Calculated properties

| Formula | Case | Method | Remark | Bader charge of Mo (ground state) [e] | Bader charge of Mo (with the core hole, counting its charge) [e] | Range of the initial-state Mo 3d5/2 shifts over the like atoms (highest less lowest) [eV] |
|---|---|---|---|---|---|---|
| bare Mo(110) surface | surface Mo atom (bonded to 10 Mo, and to S of the adsorbate; level with the adsorbate-free surface's top heavy atom; one of 2 alike) beside intact adsorbed BuSH, adsorbed at an areal density of 0.89/nm² | r2SCAN on r2SCAN+rVV10 geometries | at best metastable, as a reacted form is lower | 0.12 | -0.32 | 0.06 |